Simulation summary

CmHTe in P-6m2, #187; r²SCAN; Cm–H nearest-neighbor distance: 2.35 Å; Cm–Te nearest-neighbor distance: 3.19 Å
CaO<sub>20</sub>P<sub>4</sub>V<sub>4</sub> in P-1, #2; r2SCAN+U shifted to the HSE06 gap; theoretical E<sub>onset</sub> − E<sub>g</sub>: 0.16 eV; photon energy at which the direct absorption coefficient reaches 10 μm⁻¹: 3.33 eV; α at 589 nm (direct transitions only): 0.00 per μm; maximum theoretical PV efficiency for a 0.5-micrometer-thick absorber (direct absorption only): 10.7 %
α-AlHO<sub>2</sub>; r²SCAN; energy offset between the first and second valence bands: 0.13 eV
Mg2TaNbN4 in P2/m; r²SCAN; imaginary part of the interband dielectric function at 0.5 eV: 3.6; imaginary part of the interband dielectric function at 0.75 eV: 0.86; imaginary part of the interband dielectric function at 1 eV: 0.43; imaginary part of the interband dielectric function at 1.25 eV: 0.35; imaginary part of the interband dielectric function at 1.5 eV: 0.39; imaginary part of the interband dielectric function at 2 eV: 0.39